[transition-state theory on optB88-vdW//r²SCAN+rVV10 (no better than guessing on published processes)] bare Ru(0001) versus 4H-SiC(0001), with one H on each top Si atom, initial uptake of RuO4 with no inhibitor, precursor at 10 Pa (remark: r2SCAN+rVV10 missed its lab check on sticking probabilities; first steps on ideal surfaces, not a film's selectivity; this approach missed its lab check on selectivity; uptake on Ru(0001) may be too high): log10 of the uptake rate on Ru(0001) over that on H-terminated SiC (150 °C) = 5.3, log10 of the uptake rate on Ru(0001) over that on H-terminated SiC (250 °C) = 4.8, log10 of the uptake rate on Ru(0001) over that on H-terminated SiC (350 °C) = 4.5